DFT results

According to rev-vdW-DF2//r²SCAN+rVV10, the reaction As2(g) → As2* (adsorption of a growth species) on clean GaAs(001) with the β2(2×4) reconstruction (surface cell area 2.55 nm²) (remark: not checked against measurements) has an adsorption energy E<sub>ad</sub> (more negative means stronger binding) of -1.21 eV.
At the DFT (r2SCAN) level, an O atom (bonded to 1 In, 1 Ga and 2 Zn; 3.43 Å from the defect) at interstitial H (charge -1; as a hydroxyl; nearest metals In at 2.5 Å, Zn at 2.7 Å, In at 2.8 Å, In at 2.8 Å and In at 3.1 Å) in In-Ga-Zn oxide (amorphous, 2:1:3 metal atomic ratio) (remark: not checked against measurements; a learned potential made the glass; it may ionize in a larger cell; metals trap two of the electrons, and in HSE06 such forms are almost never as stable as charge +1; includes a lasting rearrangement of the glass; without the cell's charged background, about 0.2 eV higher per unit of positive charge; with the core hole its sign may differ) shows an O 1s binding energy shift in the initial-state approximation, relative to the O mean in the pristine film of 0.20 eV and an O 1s BE shift (initial state only, same atom, defective minus pristine) of 0.29 eV.
At the r²SCAN on r²SCAN+rVV10 geometries level, a C atom (bonded to 3 H and F) of intact adsorbed CH3F on clean Ru(0001) surface (at a coverage of 0.99/nm²) shows a Bader charge on C in the ground state of 0.44 e, a Bader charge of C with the core hole (hole charge included) of -0.60 e and a Bader electron gain ΔN of the adsorbate in response to core ionization (overestimates the transferred charge) of 0.47.
At the RPBE//rev-vdW-DF2 level, AlH<sub>2</sub>I adsorbed on the Al/Co-terminated CoAl(110) surface (remark: the same calculation in rev-vdW-DF2 missed its lab check; some starts fell apart, so it may be short-lived) shows an E<sub>ad</sub> (negative = bound) of -2.99 eV and a reaction energy of formation from solid aluminum, gaseous HI and gaseous H<sub>2</sub> of -3.10 eV.
At the RPBE on r²SCAN+rVV10 geometries level, one Rh adatom on unsupported monolayer 1H-MoS<sub>2</sub> with both S sites of one vertical column occupied by O (remark: the same calculation in r2SCAN+rVV10 missed its lab check; a site away from the opening is lower) shows a binding energy at the most stable site, relative to the free atom (positive = bound) of 1.94 eV and an energy of the lowest-energy site referenced to the adatom on the pristine sheet of 0.42 eV.
At the LAK ΔSCF on r²SCAN geometries level, a Ga atom (with a share of the trapped electrons; neighbours O at 1.84, 1.90 and 1.99 Å; nearest metal Zn at 2.51 Å; 1.69 Å from the defect) at an O vacancy (charge 0; the missing O was bonded to 1 In, 1 Ga and 2 Zn; nearest metals Ga at 1.7 Å, Zn at 1.8 Å, Zn at 2.3 Å, In at 2.4 Å and Zn at 3.2 Å) in amorphous InGaZnO<sub>4</sub> (remark: not checked against measurements; a learned potential made the glass) shows a Ga 2p chemical shift in binding energy, referenced to the average of all Ga sites in the defect-free film of -0.96 eV.
At the RPBE level, Ag diffusion along the Σ5 (310)[001] symmetric tilt grain boundary in fcc Au (remark: the same calculation in r2SCAN missed its lab check) shows a ΔE<sub>sub</sub> of Ag relative to the most stable Ag state there of 0.00 eV, a relative stability of the Ag_Au–V_Au pair (energy above the most stable Ag state there) of 0.07 eV and an E(Ag interstitial or interstitialcy) − E(most stable Ag state there) of 0.61 eV.
According to r²SCAN on HSE06 geometries, a substitutional F impurity at the O site paired with a H interstitial in monoclinic ZrO<sub>2</sub> (charge +1, spin 1/2, on the O site with 3 Zr at a mean 2.09 Å, about C1 symmetry, nucleus: Zr with 7 O at 2.05 to 2.25 Å, 3.34 Å from the atom with the most spin) (remark: not checked against measurements; this charge is never the stable one) has a ⁹¹Zr quadrupole coupling constant C<sub>Q</sub> of -30.7 MHz.
According to DFT (r2SCAN), the asymmetric 60° (1 2 0)/(-1 5 0) GB in C54-phase TiSi<sub>2</sub> (in the a<b<c setting) (remark: not checked against measurements) has a grain boundary energy (γ<sub>gb</sub>) of 0.94 J/m2.
At the hybrid DFT (HSE06) level, an O vacancy (charge +1; the missing O was bonded to 1 In and 3 Zn; nearest metals Zn at 1.3 Å, Zn at 1.7 Å, Zn at 2.3 Å, In at 2.6 Å and Zn at 3.3 Å) in amorphous In-Zn oxide (In:Zn = 1:5) (remark: not checked against measurements; a learned potential made the glass; it may ionize in a larger cell) shows an energy above the average of the two neighbouring charge states (positive values indicate a form that is never stable) of 0.50 eV.
At the DD-PBE0 + transition-state theory with r²SCAN prefactors level, an O vacancy in amorphous In-Ga-Zn oxide (In:Ga:Zn = 1:1:2) (162-atom sample no. 7) (remark: a learned potential made the glass; not checked against measurements; corrected for the glass's own relaxation) shows a log10 D (cm²/s) at 100 °C, E<sub>F</sub> at the CBM, with trapping in charge state 0 of -29.4, a log10 D (cm²/s) at 200 °C, E<sub>F</sub> at the CBM, with trapping in charge state 0 of -23.3, a log10 D (cm²/s) at 300 °C, E<sub>F</sub> at the CBM, with trapping in charge state 0 of -19.3 and a log10 D (cm²/s) at 400 °C, E<sub>F</sub> at the CBM, with trapping in charge state 0 of -16.5.
At the RPBE//r²SCAN+rVV10 level, the etch step (*Si)2(*SiBr)SiBr + HBr(g) → (*Si)2SiBr2 + *SiHBr (HBr breaking the Si-Si dimer bond) on silicon (100)-(2×1) with a single bromine on each dimer atom (surface unit cell of 1.18 nm²) (remark: r2SCAN+rVV10 missed its lab check on barriers) shows an activation barrier relative to the adsorbed state of 2.68 eV, an apparent activation barrier relative to the separated reactants of 2.74 eV, an activation energy of the reverse reaction of 1.22 eV and an overall energy barrier (largest energy rise from any state to any later state) of 2.74 eV.
According to r²SCAN-D4//ωB97X-D3(BJ), the gas-phase dissociation Cu(nacnac)(CO) → Cu(nacnac) + CO (nacnac: N,N'-dimethyl-2,4-pentanediiminato) (remark: not checked against measurements) has a bond dissociation energy D_0 of 1.84 eV.
At the rev-vdW-DF2 level, the reaction Rh(cyclo[CH2CH2CHCHCH2CHCHCH])* → Rh* + cyclo[CH2CH2CHCHCH2CHCHCH]* on Rh(111) (remark: this method missed its lab check; a much lower path may exist; DFT didn't follow the whole path) shows an E<sub>a</sub> from the adsorbed reactant of 1.14 eV.
According to transition-state theory on rev-vdW-DF2//r²SCAN+rVV10, the reaction Mo(NMe2)4 → Mo(NMe2)3* + NMe2* (Mo(NMe2)4 = tetrakis(dimethylamido)molybdenum) on clean Co(0001) surface (0.84 nm² slab cell, gas phase at 10 Pa) (remark: this method missed its lab check on sticking probabilities; crowded by its periodic images; the product can fall back, so it assumes a further step that takes 1 s) has a log10 of the net rate per site in s⁻¹ at 150 °C, for this reaction in the absence of competing ones of 1.7, a log10 of the net rate per site in s⁻¹ at 250 °C, for this reaction in the absence of competing ones of 1.6, a log10 of the net rate per site in s⁻¹ at 350 °C, for this reaction in the absence of competing ones of 1.5 and a log10 of the net rate per site in s⁻¹ at 450 °C, for this reaction in the absence of competing ones of 0.0.
According to ωB97M-V//ωB97X-D3(BJ), dissociative electron attachment to gas-phase NbCl<sub>5</sub>(CO) yielding Cl⁻ and NbCl<sub>4</sub>(CO) (remark: not checked against measurements) has a thermodynamic energy threshold E<sub>thr</sub> at 0 K of -0.89 eV.